First-principles data

Task: estimate the r²SCAN result for tetragonal ordered AlSb0.5As0.5 (P4/mmm) (+2.4% uniaxial strain parallel to [110]).
Answer: atomic volume 21.3 A^3/atom